Calculated properties

crystal & case & functional & remark & solute segregation energy, referenced to a substitutional site in bulk HfO$_2$ (negative values favour segregation) [eV] \\
\hline
N substituting for O at the (-111) twin boundary in monoclinic HfO2 & substituting for O 0.3 Å from the boundary plane, charge -1, one solute atom per 1.32 nm² & r2SCAN & not checked against measurements; no finite-size charge correction; the two grains differ in potential & -0.14 \\